Calculations on Ti on Si's site in diamond cubic Si (Fd-3m) (charge -1, spin 1/2, about D2d symmetry, nucleus: Si with 3 Si at 2.33 to 2.34 Å and 1 Ti at 2.50 Å, 2.5 Å from the atom with the most spin, mean of 4 alike) with r2SCAN on HSE06 geometries (remark: sensitive to the k-mesh; the isotropic part lacks core polarization) yield a ²⁹Si isotropic hf coupling (A_xx + A_yy + A_zz)/3 of 25.9 MHz and an anisotropic part b of the silicon-29 hyperfine interaction (where A∥ = a + 2b) of 1.44 MHz.

Calculations on Ti on Si's site next to a vacancy of Si in 4H-SiC (P63mc) (4H polytype, charge -3, spin 1/2, on the hexagonal site of Si and the quasi-cubic site of Si, about C1 symmetry, nucleus: Si with 4 C at 1.83 to 1.91 Å, 1.83 Å from the atom with the most spin, the lower in isotropic coupling's size of 2 such) with r2SCAN on HSE06 geometries (remark: the isotropic part lacks core polarization) yield a ²⁹Si isotropic hf coupling (A_xx + A_yy + A_zz)/3 of 30.2 MHz and an anisotropic part b of the silicon-29 hyperfine interaction (where A∥ = a + 2b) of 0.89 MHz.